Co3 Fe1 Mg2 in R-3m, #166, zinc on the cobalt site (Zn_{Co}), 1 in 12 by HSE06 (remark: doubtful: the cell isn't fully relaxed) => substitution energy E_sub 0.27 eV
Co2AlSi2 in P-3m1, Ga substituting for Si, 1 in 18 by BEEF-vdW => substitution energy E_sub 0.55 eV
Ca1 H1 Sb1 Zn1 in R-3m, #166, tellurium on the antimony site (Te_{Sb}), 1 in 8 by SOGGA => substitution energy E_sub -0.01 eV
ordered InP0.5Sb0.5 in P-1, #2, tellurium on the phosphorus site (Te_{P}) (6-fold site), 1 in 9 by AM05 (remark: doubtful: it includes the strain energy of another functional's geometry) => substitution energy E_sub -0.37 eV